Within r2SCAN+rVV10, InSnAsO₆ (space group P-31c, #163) is found to have a volume of 11.2 Å³ per atom.
Within r2SCANh, Mg₈Nb₇O₂₄(PO₄) (space group P1, #1) is found to have a volume of 12.5 Å³ per atom.